When cubic Co3Lu4 [I-43d, cubic] is calculated with r2SCAN meta-GGA, the V/N is 19 Å³/atom.